Computed values

compound & symmetry & method & antiferromagnetic transition temperature [K] & mean-field critical temperature [K] & Curie-Weiss temperature θ$_{CW}$ [K] & energy width of the spin-wave spectrum [meV] & maximum magnon propagation speed [km s⁻¹] \\
\hline
Bi$_2$MoSbO$_8$ & Cmmm, orthorhombic & r2SCAN+U & 11 & 27 & -26 & 15 & 13 \\